Computed values

GFN1-xTB (tight binding) predicts that ordered GaP0.5As0.5 (Pmn21) (+1% biaxial strain in the (001) plane) (remark: without LO-TO splitting) has a highest zone-center phonon frequency of 315 cm⁻¹.
PET-OMat-S (machine-learned potential) gives ZrAlC2 (P4/mmm) (remark: without LO-TO splitting) a highest zone-center phonon frequency of 659 cm⁻¹.
GFN1-xTB (tight binding) gives Ag3CuI4 (P-43m) (+1.6% biaxial strain in the (110) plane) a mean electron effective mass of 0.31 electron masses.
r2SCAN gives ordered Sn0.875Si0.125 (P3m1) (+1.5% biaxial strain in the (0001) plane) an energy relative to the unstrained cell of 4.714 meV/atom and a mean in-plane stress, positive in tension of 1.435 GPa.